Calculated properties

Within HSE06 hybrid DFT, Ir_{i} in monoclinic hafnium oxide in No. 14 (charge 0, spin 1/2, about C1 symmetry, nucleus: Hf with 7 O at 2.09 to 2.27 Å and 1 Ir at 2.55 Å, 2.55 Å from the atom with the most spin) (remark: hardly checked against measurements for such a metal; this charge is never the stable one; the isotropic part lacks core polarization) is found to have a ¹⁷⁷Hf isotropic hyperfine parameter a_iso of 26.1 MHz and a dipolar ¹⁷⁷Hf hyperfine coupling constant T (A∥ = a_iso + 2T) of 4.97 MHz.